First-principles data

PBE+D3 predicts that Al5C3N in P63/mmc ([0001] axis strained uniaxially by -1%) has a conduction-band effective mass of 0.34 m_e.